Computed values

[ωB97M-V//r2SCAN+rVV10] non-crystalline Al2O3 with 7.2 surface OH groups per square nanometer, inhibitor layer of CF3C2H4SH (bound by CF3C2H4SH + OH* → C3H4SF3* + H2O), surface cell area 1.11 nm² (remark: r2SCAN+rVV10 missed its lab check on layers' densities and losses; one patch of a glass that a learned potential made; the full layer is unfavourable at 200 °C and 100 Pa; the slab has a lower form): saturation coverage θ_sat (filled until no sites remain or further molecules gain over 0.5 eV less than the first) = 2.7 molecules per nm²
[rev-vdW-DF2//r2SCAN+rVV10] non-crystalline SiO2 with 4.1 surface OH groups per square nanometer, inhibitor layer of acetic acid (bound by AcOH + OH* → C2H3O2* + H2O), surface cell area 1.45 nm² (remark: r2SCAN+rVV10 missed its lab check on layers' densities and losses; one patch of a glass that a learned potential made; the slab has a lower form): saturation coverage θ_sat (filled until no sites remain or further molecules gain over 0.5 eV less than the first) = 3.4 molecules per nm²